PBE+D3(BJ) gives a nanosheet of monoclinic BiSb3Te6 (Cm) (1 layer) a formation enthalpy of 0.11 eV/atom.

DFT-r2SCAN gives monoclinic hafnia (P2_1/c) (remark: doubtful: it includes the strain energy of another functional's geometry) a formation enthalpy of -3.92 eV/atom. When HfO2 (P21/c) is measured, the formation enthalpy is -1145 kJ/mol (monoclinic).

DFT-PBEsol predicts that hexagonal LaNbGe3 (P6_3/mmc) has a formation enthalpy of -0.67 eV/atom.

PET-MAD-S 1.6 (machine-learned potential) predicts that orthorhombic Ca2Pd3AuSi4 (C222) has a formation enthalpy of -0.75 eV/atom.

DFT-PBE predicts that rhombohedral InAlAsSb (R3m) (remark: doubtful: it includes the strain energy of another functional's geometry) has a formation enthalpy of -0.22 eV/atom.

DFT-r2SCAN gives rhombohedral KInS2 (R-3m) a formation enthalpy of -1.13 eV/atom.

PW91 gives tetragonal W5Ge2Si8 (I4mm) (remark: doubtful: it includes the strain energy of another functional's geometry) a formation enthalpy of -0.18 eV/atom.

PBE+D3 gives SnSiC2 (Cm) (remark: doubtful: it includes the strain energy of another functional's geometry) a formation enthalpy of 0.28 eV/atom.

optB88-vdW gives a nanosheet of CdI2-type hafnium disulphide (1 layer) a formation enthalpy of -1.71 eV/atom.

DFT-PBE predicts that tetragonal Sr4ZrSn3O12 (P4/m) has a formation enthalpy of -2.47 eV/atom.

DFT-PBEsol predicts that NiW (P4/mmm) has a formation enthalpy of 0.05 eV/atom.

DFT-PBEsol predicts that VNbSe4 (Cmmm) has a formation enthalpy of -0.62 eV/atom.